Simulation summary

crystal; symmetry; case; functional; remark; ionization potential [eV]
SrO3 (100) surface; Aea2, No. 41; film thickness 8.8 Å; DFT-HSE06; -; 5.1
Sc2STe2; Cm, No. 8; two-dimensional (2D) nanosheet, 2-layer; DFT-HSE06; doubtful; 5.3
NaSnF2Cl (110) surface; P21/m, No. 11; film thickness 10.0 Å; HISS; -; 6.9
Ga2SSeTe (010) surface; Cm, No. 8; film thickness 3.9 Å; DFT-r2SCAN; -; 5.8
Rb4KF5; I4/m; (110) surface, 12.4 Å film; rev-vdW-DF2; -; 5.6
Hg2ZnTe3 (100) surface; I-4m2, No. 119; film thickness 4.5 Å; DFT-PBEsol; -; 5.0
Pb2HgF6 (100) surface; Immm, No. 71; film thickness 8.2 Å; HISS+SOC; -; 7.8
RhPoBr; -; sheet; LAK; -; 5.3